DFT results

| Formula | Symmetry | Case | Functional | Remark | Result | measured |
|---|---|---|---|---|---|---|
| Pt3IrAl4 | R3 | - | r2SCAN+rVV10 | - | D(E) averaged from about 0.2 eV below to about 0.2 eV above EF 0.430 states/eV per atom | - |
| PbSnCl4 | R-3m | - | MACE-MPA-0 (machine-learned potential) | - | cell volume per atom 28.8 Å³ per atom | - |
| InSbSTe2 | R3m | on the lattice of BiSbSTe2 | PBE+D3(BJ) | - | average nearest-neighbor distance ⟨dNN⟩ 2.916 Å; average distance from the In site to its 6 nearest neighbors 2.894 Å | - |
| WZrS3Se | P3m1 | at 4 GPa | rev-vdW-DF2 | - | unit-cell edge length a 3.412 Å; cell length c 11.44 Å; mass per unit volume 6.481 g/cm^3; average nearest-neighbor distance ⟨dNN⟩ 2.498 Å; d_min(W–first shell) 2.432 Å; first-shell W bond distance (max.) 2.574 Å | - |
| Zn2InCrO5 | P63/mmc | - | r²SCAN | - | total magnetic moment per atom 0.33 μB per atom | - |
| AuLi2AsS4 | P-42m | - | LDA | doubtful: the gap is so narrow that the bands may be crossed or inverted | calculated Eg^dir 0.311 eV | - |
| MgO2 | P42/mnm | - | GGA-PBE | - | heat of formation -0.84 eV/atom | MgO2 (Pa-3): formation enthalpy = -148.9 kcal/mol (298 K) |
| CsLuTi2O6 | Amm2 | - | r²SCAN | - | directional harmonic mean hole mass ⟨1/mh*⟩⁻¹ 1.601 m_0 | - |